{"formula": "Ta5Nb", "sg": "Cmmm", "xc": "DFT (r2SCAN)", "average volume per atom [A^3/atom]": 18}
{"formula": "PtSi2", "sg": "Fm-3m, No. 225", "xc": "SCAN", "density of states within about 0.4 eV of the Fermi energy [states/eV per atom]": 0.272}
{"formula": "Li2CuPS4", "sg": "I-4", "xc": "PET-OMAD-S (machine-learned potential)", "lowest q = 0 optical phonon frequency ν_opt (minus sign if imaginary) [cm^-1]": 83.24}
{"formula": "TiCrNaS4", "sg": "Cm, No. 8", "xc": "HLE17", "total magnetic moment per atom [μB per atom]": 0.4}
{"formula": "ordered ZnS0.25Se0.25Te0.5", "sg": "R3m, No. 160", "xc": "hybrid DFT (HSE06)", "lowest q = 0 optical phonon frequency ν_opt (minus sign if imaginary) [cm^-1]": 37.51}
{"formula": "ZnBa3N2O", "sg": "P4/mmm, No. 123", "xc": "GW (G0W0 from HSE06)", "calculated band gap [eV]": 1.5}
{"formula": "PdSc2Si2", "sg": "P4/mbm, No. 127", "xc": "SCAN", "E_form [eV per atom]": -1.0}
{"formula": "PtTiS2Se2", "sg": "P-3m1, No. 164", "xc": "HSE06+D3(BJ)", "lowest q = 0 optical phonon frequency ν_opt (minus sign if imaginary) [cm^-1]": 43.32}
{"formula": "BeCd4SSe4", "sg": "Imm2", "xc": "DFT (PBEsol)", "lowest q = 0 optical phonon frequency ν_opt (minus sign if imaginary) [cm^-1]": 31.98}
{"formula": "ordered Sn0.4Ge0.2Si0.4", "sg": "R-3m, No. 166", "xc": "DFT (r2SCAN)", "lattice parameter along the a axis [angstrom]": 4.182, "lattice parameter c [angstrom]": 51.93, "crystallographic density D_x [g/cc]": 4.640, "mean nearest-neighbor separation [angstrom]": 2.499}
{"formula": "Rh2SrB2N", "sg": "I4/mmm, No. 139", "xc": "hybrid DFT (HSE06)", "average volume per atom [A^3/atom]": 12}
{"formula": "KCaYF6", "sg": "P-6", "xc": "hybrid DFT (HSE06)", "average electron effective mass [m₀]": 0.62}